Task: estimate the r2SCAN result for Rb2ZrCl4Br2 (I4/mmm).
Answer: static permittivity 8.5

Task: estimate the r2SCAN+D4 result for In2Al2PSb2As (Pmm2) (remark: doubtful).
Answer: mean electron mass 0.15 electron masses

Task: estimate the PBEsol result for In4Au4BiSb3 (P-43m).
Answer: lowest optical phonon at the zone centre (negative if imaginary) 35.33 cm⁻¹

Task: estimate the PBEsol result for YGe2 (P6/mmm).
Answer: volume 20.9 Å³ per atom

Task: estimate the r2SCAN result for zincblende gallium nitride (F-43m).
Answer: highest zone-centre vibration of the computed cell 686.4 cm⁻¹

Task: estimate the MACE-MPA-0 (machine-learned potential) result for MnZn3Se4 (P-42m).
Answer: elastic Debye temperature 237.0 K

Q: What does rev-vdW-DF2 give for Li2MgZnH6 (R3)?
A: The calculated band gap is 2.23 eV.

Q: What does r2SCAN give for ZrTaC2 (P4mm)?
A: The resistivity at 300 K is 28.9 μΩ cm.

Task: estimate the r2SCAN result for InAl4N3As2 (R3m).
Answer: volume 15.8 Å³ per atom

Q: What does PBEsol give for LaLuCu2O2S2 (P4mm) (remark: without LO-TO splitting)?
A: The top optical phonon is 513 cm⁻¹.

Task: estimate the PET-OMat-S (machine-learned potential) result for Sc2Al3N5 (Imm2).
Answer: volume 12.1 Å³ per atom

Q: What does MACE-MPA-0+D3(BJ) (machine-learned potential) give for SrRuTeO6 (P312) (uniaxially strained by -1.6% along [0001])?
A: The lowest optical phonon at the zone centre (negative if imaginary) is 125.3 cm⁻¹.

Task: estimate the PBEsol result for zirconium germanate (ZrGeO4) (I41/amd).
Answer: elastic Debye temperature 582.7 K

Task: estimate the PBEsol result for InGa3P3Bi (R3m).
Answer: lowest optical phonon at the zone centre (negative if imaginary) 30.73 cm⁻¹

Task: estimate the r2SCAN+rVV10 result for Cd2ZnS3 (P63mc).
Answer: energy of formation -0.87 eV per atom

Task: estimate the mBEEF result for SrLa2ZrO6 (R3).
Answer: energy of formation -3.64 eV per atom

Q: What does HSEsol give for Nb2Au3 (Immm)?
A: The volume is 16.8 Å³ per atom.

Q: What does PBEsol give for Sc2Pb (P63/mmc)?
A: The density of states within about 0.2 eV of the Fermi level is 1.641 states/eV per atom.

Task: estimate the PBEsol result for MgHg4Se2Te3 (R3m).
Answer: lowest optical phonon at the zone centre (negative if imaginary) 16.08 cm⁻¹

Q: What does r2SCANh give for GaAlN2 (P-4m2) (-0.8% biaxial strain in the (001) plane)?
A: The calculated band gap is 4.01 eV.

Task: estimate the PET-OMAD-S (machine-learned potential) result for Si3CSn2 (Imm2).
Answer: lowest optical phonon at the zone centre (negative if imaginary) 53.90 cm⁻¹

Task: estimate the PET-OMAD-S (machine-learned potential) result for MgHgS2 (P3m1).
Answer: elastic constant C44 12.87 GPa, Poisson's ratio (Hill average) 0.383, longitudinal speed of sound in a polycrystal 3.894 km/s, transverse speed of sound in a polycrystal 1.694 km/s and elastic Debye temperature 197.7 K

Q: What does r2SCAN give for CuAl5O8 (F-43m) (remark: doubtful)?
A: The hole mass (harmonic mean over directions) is 7.282 m_e.

Q: What does BEEF-vdW give for L12 Pt3Ag (Pm-3m)?
A: The density of states within about 0.2 eV of the Fermi level is 0.996 states/eV per atom, the Drude plasma energy (mean over directions) is 6.167 eV and the resistivity times mean free path, ρλ (mean over directions) is 6.993 10⁻¹⁶ Ω m².

Task: estimate the HSE06 result for Pt5GaP (P4/mmm) ([110] axis strained by -4.5%, remaining dimensions unchanged).
Answer: density of states within about 0.2 eV of the Fermi level 0.122 states/eV per atom, energy relative to the unstrained cell 48.42 meV/atom and uniaxial stress, positive in tension -25.12 GPa

Task: estimate the PBEsol result for RbNaOsO4 (I-4).
Answer: shear modulus (Hill average) 6.33 GPa, Young's modulus (Hill average) 16.84 GPa, elastic constant C11 31.20 GPa, elastic constant C12 7.84 GPa and elastic constant C13 11.41 GPa

Q: What does PBEsol give for Zr3TaC4 (Cmmm)?
A: The density of states within about 0.2 eV of the Fermi level is 0.222 states/eV per atom.

Q: What does PET-OMat-S+D3(BJ) (machine-learned potential) give for PtSeSO8 (Cm) (+1.6% biaxial strain in (010), no Poisson relaxation) (remark: without LO-TO splitting)?
A: The top optical phonon is 1266 cm⁻¹.

Task: estimate the LDA result for SrInP (P3m1).
Answer: hole mass (harmonic mean over directions) 0.289 m_e

Task: estimate the PBEsol result for layered hexagonal MgMoN2 ([0001] axis strained by +2%, remaining dimensions unchanged).
Answer: calculated band gap 0.85 eV

Task: estimate the PBEsol result for CuAgPb2N2O2 (Pm).
Answer: volume 17.5 Å³ per atom

Q: What does HSE06 give for Ti6Nb2VZn3 (Cmmm) (+2.4% biaxial strain in (001), no Poisson relaxation)?
A: The calculated band gap is 0.00 eV.